According to r2SCAN+rVV10, a Wulff-shaped particle of tetragonal (P42/nmc) ZrO2 (bare, from bulk and surface energies alone) (remark: this method missed its lab check; rough under about 2 nm) has an equivalent sphere diameter below which it is more stable than the monoclinic (P21/c) phase (at that phase's density) of 0.60 nm. At the r2SCAN-D4//ωB97X-D3(BJ) level, the gas-phase dissociative ionization e⁻ + Si(OH)(OEt)3 → Si(OEt)3⁺ + OH + 2 e⁻ (remark: not checked against measurements) shows a thermochemical threshold energy at 0 K of 11.53 eV. At the PBEsol level, wurtzite GaN with Mg on 16.7% of the cation sites and Nb on 8.33% of the cation sites (stress-free, one quasi-random Ga36Mg8Nb4N48 cell) (remark: not checked against measurements) shows an electromechanical coupling kt² of 3.3 %. At the scalar-relativistic ωB97M-V level, an isolated pair of neutral Cl and Tc atoms (lowest electronic state found, relative to the separate atoms) (remark: not checked against measurements) shows an interaction energy (1.2 Å apart) of 43.77 eV, an interaction energy (1.3 Å apart) of 27.34 eV, an interaction energy (1.4 Å apart) of 16.75 eV, an interaction energy (1.5 Å apart) of 9.638 eV, an interaction energy (1.6 Å apart) of 4.461 eV and an interaction energy (1.8 Å apart) of -1.028 eV. According to transition-state theory on rev-vdW-DF2 on r2SCAN+rVV10 geometries, one N2 molecule in a-C:H (36 at.% H, C96H54) (remark: not checked against measurements; the glass is a bond-switching model; for the intact gas, which may also react with the glass; uncertain by an order of magnitude or more; a real film may be far more permeable) has a log10 of the permeability in mol/(m s Pa) (dilute gas, 25 °C, median over 5 cells) of -47.7, a log10 of the permeability in mol/(m s Pa) (dilute gas, 200 °C, median over 5 cells) of -35.7 and a log10 of the permeability in mol/(m s Pa) (dilute gas, 400 °C, median over 5 cells) of -29.5. At the r2SCAN on r2SCAN+rVV10 geometries level, the reaction Zn-O + H2O → Zn-OH + H-O of one molecule with one Zn-O bond in amorphous-phase InGaZnO4 (at the bond with the lowest transition state found) (remark: barely checked against measurements; a learned potential made the glass; probably about 0.2 eV too low, to judge by coupled cluster on molecules; the search is unsure in glasses with a metal; the molecule may have easier ways to react; the attacked bond doesn't fully break; includes the molecule's move from another atom, where it may react more easily) shows an activation barrier (from the molecule's lowest state beside the bond) of 0.28 eV. At the r2SCAN+rVV10 level, 2,2,6,6-tetramethyl-3,5-heptanedione (enol) adsorbed on Ru(0001), with a full layer of H in fcc hollows (coverage 0.63 per nm², intact) shows a net Bader charge on the adsorbate of -0.03 e and a work function change on adsorption of -0.50 eV. According to optB88-vdW on rev-vdW-DF2 geometries, an ordered monolayer of the alcohol C12H26O (R-OH → RO* + H*, R = dodecyl, H* on a surface anion) on bare monoclinic HfO2(001) (2.53 molecules per nm², 2 per cell) (remark: this kind of calculation missed its lab check; such changes were mostly too negative; includes a rearrangement of the surface) has a change in work function on coating (the step in the vacuum level, with no band bending) of -0.97 eV. According to r2SCAN, Si substituting for Mo at the coincidence interface of tetragonal MoSi2(110) with Ti(0001) (most stable site, one antisite atom per 0.71 nm², matched at 4:9 surface cells, rotated by 0.1°, Ti strained by 2.8% and 2.5%) (remark: an idealized interface, with no sites tried inside the Ti) has a shortest Si-Si distance from the antisite atom of 2.33 Å, a shortest Si-Ti distance from the antisite atom of 2.48 Å, a shortest Si-Mo distance from the antisite atom of 2.81 Å and a Voronoi volume of the Si antisite atom of 14.5 Å³. At the r2SCAN + Boltzmann transport with a constant mean free path level, filled Re3B-type V3PN (r2SCAN structure, axes a < c < b) (remark: not checked against measurements) shows a transverse orbital magnetoresistance Δρ/ρ (averaged over three axes, with field times mean free path at 100 T nm) of 1.7 %, a transverse orbital magnetoresistance Δρ/ρ (averaged over three axes, with field times mean free path at 1000 T nm) of 44 %, a longitudinal orbital magnetoresistance Δρ/ρ (averaged over three axes, with field times mean free path at 100 T nm) of 0.55 % and a longitudinal orbital magnetoresistance Δρ/ρ (averaged over three axes, with field times mean free path at 1000 T nm) of 13 %. According to HSE06 ΔSCF on r2SCAN+rVV10 geometries, a C atom (bonded to 2 H and 2 F) of intact adsorbed CH2F2 on amorphous Al2O3 with 7.2 OH per nm² (coverage 0.90 per nm²) (remark: not checked against measurements; one small patch, and a learned potential made the glass; the surface is metastable, as it has a lower form; less sure, as electrons probably drifted into a level that the hole pulls down) has a core-level C 1s binding-energy shift (relative to C bonded to 2 H and 2 F in gaseous CH2F2) of -0.47 eV. At the CCSD(T)//ωB97X-D3(BJ) level, the gas-phase dissociation NHEt → MeCH=NH + H (parent molecule: ethylaminyl radical) (remark: not checked against measurements) shows a bond dissociation energy at 0 K of 1.09 eV. At the ωB97M-V/SMD//B3LYP-D4 with no outer waters level, the aqueous equilibrium [VF4(H2O)2]⁻ + F⁻ ⇌ [VF5(H2O)]²⁻ + H2O (remark: this method missed its lab check; the method's mean absolute error on like measurements is 8.1 log units) shows a log10 of the binding constant at 25 °C of 9.1 and a standard Gibbs energy of reaction at 25 °C of -52.0 kJ/mol. At the r2SCAN on r2SCAN+rVV10 geometries level, a C atom (bonded to 3 H and C, and to W of the surface; one of 2 alike) of intact adsorbed acetylacetone (enol) on bare W(110) surface (coverage 0.88 per nm²) shows a Bader charge of C (ground state) of -0.03 e, a Bader charge of C (with the core hole, counting its charge) of -1.11 e, an adsorbate's gain of Bader electrons with the core hole (which overstates the charge transfer) of 0.62 and a range of the initial-state C 1s shifts over the like atoms (highest less lowest) of 0.24 eV. According to PBEsol, Y-doped polar orthorhombic Hf0.5Zr0.5O2 (Pca2₁) with Y on 6.25% of cation sites and charge-compensating vacancies on 1.56% of O sites ((111) film at -2% biaxial strain, one quasi-random Hf15Zr15Y2O63 cell) (remark: not checked against measurements) has a lattice constant a of 5.202 Å, a lattice constant b of 5.018 Å and a lattice constant c of 5.065 Å. At the r2SCAN level, an excess La atom dissolved in P-doped SiO2 glass with P:Si of 1:8 (charge +3, mean over cells' lowest sites) (remark: the glass is a bond-switching model) shows a Bader charge of La of 2.34 e and a net spin moment of 0 μB. According to harmonic transition-state theory on rev-vdW-DF2, the reaction Co(EtCp)* → Co* + (EtCp)* on Si-terminated CoSi2(111) (remark: this method missed its lab check on barriers; no saddle was found on the path) has a log10 of the forward rate constant in s⁻¹ (200 °C) of -2.2, a log10 of the forward rate constant in s⁻¹ (300 °C) of 0.7, a log10 of the forward rate constant in s⁻¹ (400 °C) of 2.7 and a log10 of the backward rate constant in s⁻¹ (300 °C, per site at unit coverages) of 9.7. According to r2SCAN+rVV10, the band of the rock of CH3 bonded to N (mixed with the rock of CH3 bonded to C; the lower in wavenumber of 2 such; 4 modes per cell) at the reacting site after the step O-H* + Hf(NEtMe)4 → O-Hf(NEtMe)3* + HNEtMe on fully passivated Si(100)-2×1 with one OH on each dimer atom along one side of the row and one H on each along the other (1.2 nm² cell) (remark: the product may have lower forms) has a share of the named motion in the band of 60 %. At the scalar-relativistic r2SCAN level, an isolated pair of neutral Cu and Sb atoms (lowest electronic state found, positive if the Sb end is positive) shows a dipole moment (2.2 Å apart) of -1.91 D. According to transition-state theory on optB88-vdW//r2SCAN+rVV10, the reaction O-H* + Ru(EtCp)2 → O-Ru(EtCp)* + EtCpH (Ru(EtCp)2 = bis(ethylcyclopentadienyl)ruthenium) at a full inhibitor layer of tris(dimethylamino)(methyl)silane (bound by SiMe(NMe2)3 + H* → SiC5H15N2* + C2H7N; 1.4 per nm²), less one molecule per cell, on amorphous SiO2 with 4.1 OH/nm² (1.45 nm² cell, gas at 10 Pa) (remark: not checked against measurements; one patch of a glass that a learned potential made; the slab has a lower form; with estimated vibrations) has a Arrhenius activation energy of the reaction from the adsorbed state (250 °C) of 1.87 eV, a log10 of the rate constant of the reaction from the adsorbed state in s⁻¹ (250 °C) of -5.3, a log10 of the reverse rate constant in s⁻¹ (250 °C) of 1.1, a Arrhenius activation energy of desorption of the gaseous product (250 °C) of 2.04 eV, a log10 of the rate constant of desorption of the gaseous product in s⁻¹ (250 °C) of -3.5 and a log10 of the forward rate per site in s⁻¹, ignoring the reverse reaction (250 °C) of -6.5. According to B2GP-PLYP-D3(BJ)//ωB97X-D3(BJ), the gas-phase ion-pair formation e⁻ + TiF2(NMe2) → TiF2⁺ + NMe2⁻ + e⁻ (remark: not checked against measurements) has a thermochemical threshold energy at 0 K of 11.14 eV. At the r2SCAN+rVV10 level, single Ag atom on freestanding pristine monolayer PtS2 in the 1T phase (at the transition state for passing through) (remark: the highest hop lies on one face, not in the crossing) shows a distance from the sheet's mid-plane of 1.67 Å, a Bader charge of Ag of 0.39 e, a Hirshfeld moment of Ag of 0.04 μB, a net spin moment of 1 μB, a shortest Ag-S distance of 2.38 Å and a shortest Ag-Pt distance of 2.60 Å. At the LAK on r2SCAN geometries level, a Zn atom (neighbours O at 1.95, 1.96, 2.00 and 2.14 Å; H at 1.67 Å; nearest metal Zn at 2.82 Å; 1.67 Å from the defect) at interstitial H (charge 0; as H on metal; nearest metals Zn at 1.7 Å, In at 2.2 Å, Zn at 2.4 Å, Zn at 2.6 Å and Zn at 3.2 Å) in a-In–Ga–Zn–O with cation ratio In:Ga:Zn = 1:1:2 (remark: a learned potential made the glass; the structure isn't a minimum in HSE06; the isotropic part lacks core polarization; this form is never the stable one in HSE06) shows an isotropic ⁶⁷Zn hyperfine coupling of -48.3 MHz, a principal ⁶⁷Zn hyperfine value (smallest in size) of -30.8 MHz, a principal ⁶⁷Zn hyperfine value (middle in size) of -41.2 MHz and a principal ⁶⁷Zn hyperfine value (largest in size) of -72.7 MHz. According to harmonic transition-state theory on optB88-vdW//rev-vdW-DF2, the reaction Ru(dmbd)(CO)2* → Ru(dmbd)(CO)* + CO* on Ru/Si-terminated CsCl-type RuSi(110) (dmbd: 2,3-dimethylbutadiene) (remark: the same calculation in rev-vdW-DF2 missed its lab check on barriers) has a log10 of the forward rate constant in s⁻¹ (200 °C) of 11.4, a log10 of the forward rate constant in s⁻¹ (300 °C) of 11.6, a log10 of the forward rate constant in s⁻¹ (400 °C) of 11.7 and a log10 of the backward rate constant in s⁻¹ (300 °C, per site at unit coverages) of 6.8. According to detailed balance with unit sticking on rev-vdW-DF2, HI adsorbed on Si-terminated t-MoSi2(112) (remark: this method missed its lab check on binding energies; some starts fell apart, so it may be short-lived) has a log10 of the desorption rate constant in s⁻¹ (200 °C) of 11.5, a log10 of the desorption rate constant in s⁻¹ (300 °C) of 11.9 and a log10 of the desorption rate constant in s⁻¹ (400 °C) of 12.2. According to B2GP-PLYP-D3(BJ)//ωB97X-D3(BJ), gas-phase GeCl(OH) fragmenting into Ge(OH) and atomic chlorine (remark: not checked against measurements) has a bond dissociation energy at 0 K of 4.26 eV. According to harmonic transition-state theory on RPBE//rev-vdW-DF2, CH3C(O)N* dissociation to CH3CN* + O* at the (111) surface of copper has a log10 of the forward rate constant in s⁻¹ (200 °C) of 1.4, a log10 of the forward rate constant in s⁻¹ (300 °C) of 3.4, a log10 of the forward rate constant in s⁻¹ (400 °C) of 4.9 and a log10 of the backward rate constant in s⁻¹ (300 °C, per site at unit coverages) of 8.2. According to CCSD(T)//ωB97X-D3(BJ), gaseous SiFCl (name: chlorofluorosilylene) has a vertical ionization energy of 10.57 eV, an adiabatic ionization energy of 10.12 eV and an adiabatic electron affinity of 0.74 eV. According to ωB97M-V//ωB97X-D3(BJ), the gas-phase dissociation SiI(NMe2) → Si(NMe2) + I (remark: not checked against measurements) has a bond dissociation energy at 0 K of 3.01 eV. According to TASK, the N_O-H complex near the amorphous Al2O3/bixbyite In2O3(001) interface (7.2 Å into the bixbyite In2O3 from interface 1) (remark: one site in one model; a metastable level in HSE06; the passivant doesn't stay bonded at the defect; the same calculation in HSE06 missed its lab check) has a transition level above valence band of bixbyite In2O3 (+3/+2) of 0.71 eV, a transition level above valence band of bixbyite In2O3 (+2/+1) of 0.26 eV and a transition level above valence band of bixbyite In2O3 (+1/0) of 0.15 eV. According to r2SCAN-D4//ωB97X-D3(BJ), the gas-phase DEA reaction OsS3 + e⁻ → OsS2 + S⁻ (remark: not checked against measurements) has a thermochemical threshold energy at 0 K of 2.94 eV. At the one-shot HSE06 on r2SCAN+rVV10 orbitals and geometries level, a free-standing (0001) film of 12 cation layers cut from layered hexagonal (P63/mmc) AlN (indexed on a 3.3 × 3.3 × 4.1 Å cell, bare) (remark: not checked against measurements; the k-mesh can miss a band edge) shows an electron affinity (from the bulk band edge, mean of both faces) of 0.85 eV.